DFT results

| Compound | Symmetry | Method | Remark | Result |
|---|---|---|---|---|
| Pb3SSeSnTe2 | Fmm2, orthorhombic | HSE06 hybrid DFT | doubtful: the cells may differ in a second way, such as a distortion that only some of them made, so their differences needn't come from the stated change | energy relative to the Pmm2 ordering with 46% unlike pairs -7.723 meV per atom |
| B2GaGeHf4 | P-6m2, hexagonal | r2SCAN meta-GGA | - | elastic modulus C33 198.6 GPa; elastic modulus C44 89.80 GPa; isotropic Poisson ratio (VRH) 0.230; aggregate compressional wave velocity VP 4.705 km/s; transverse sound velocity vt of the polycrystalline aggregate 2.787 km/s; Debye temperature from elastic constants 355.6 K |